Simulation summary

Formula	Symmetry	Case	Theory	Remark	N(E) within ~0.4 eV of EF [states/eV per atom]
cubic Sc2Ir6B	Fm-3m, #225	Y on the Sc site (Y_Sc), 1 of 8 replaced	DFT-HSE06	doubtful	0.309